Crystal  Space group  Functional  Result  experiment
monoclinic K4AgPu3S8 (potassium silver plutonium sulfide)  C2/m  r²SCAN+rVV10  size of the spin moment per plutonium atom with spin-orbit interaction included 4.10 Bohr magnetons; total spin magnetic moment with spin-orbit coupling 12.56 μB per formula unit  -
orthorhombic intermetallic ScZr2Ru2  Cmcm  r2SCAN  cell volume per atom 18.2 A^3/atom  -
YCuSe2  P3m1  r2SCAN  shear modulus μ 31.0 GPa; elastic modulus 80.7 GPa; ν 0.30; ρ 5.58 g/cm³; bulk modulus under hydrostatic loading 67.8 GPa; universal anisotropy 0.68  YCuSe2 (trigonal, P-3): density 5.57 g/cm³ (X-ray)
cubic SrFe4As12 (strontium iron arsenide)  Im-3  r2SCAN  avg. Bader charge (Sr) 1.39 e; avg. Bader charge (Fe) 0.30 e; avg. Bader charge (As) -0.22 e  -
rhombohedral B2Cl8NaTl  R-3  r²SCAN+rVV10  effective mass of electrons 2.20 m_e  -
tetragonal YRh2B2 (yttrium rhodium boride)  I4/mmm  r2SCAN  mean interband ε″ (800–2500 nm) 17  -
Y3In11  Immm  r2SCAN  wavelength at the reflectance minimum 520 nm; reflectance at the local minimum of the reflection spectrum 67 %  -
tetragonal ZrNiRu2B (zirconium nickel ruthenium boride)  P4/mmm  r2SCAN  shear modulus μ 119 GPa; elastic modulus 304 GPa; ν 0.28; ρ 9.16 g/cm³; bulk modulus under hydrostatic loading 233 GPa; universal anisotropy 0.33  -
BaAgNbS4  P21/m  r²SCAN+rVV10 shifted to the HSE06 gap  direct absorption edge (α = 1 μm⁻¹) 2.79 eV; computed absorption onset relative to the band gap 0.16 eV; direct absorption edge (α = 10 μm⁻¹) 2.93 eV; α_dir(589 nm) 0.00 per μm; ideal solar cell efficiency η (thickness L = 0.5 μm, direct absorption) 6.8 %  -
orthorhombic intermetallic Mg2NiIn3  Cmcm  r2SCAN  real part of the dielectric function at 633 nm -5.1; ε″(633 nm) 34  -
monoclinic Mo2O9SbTm  C2/c  r2SCAN  electron effective mass m_n* (density of states) 3.4 m_e; effective DOS N_c (T = 300 K) 1.6e+20 per cm³; E_CB2 − E_CB1 0.04 eV; hole effective mass m_p* 14 m_e; m_dh* 9.4 m_e; N_v at 300 K 7.2e+20 per cm³  -
triclinic C8H16Cl2O4Pu  P-1  r²SCAN+rVV10  net magnetic moment μ 0.06 μ_B/atom  -